Computed values

At the DFT-r2SCAN level, Cr4SiSe8 (F-43m, No. 216) shows an effective mass of electrons of 0.27 m0.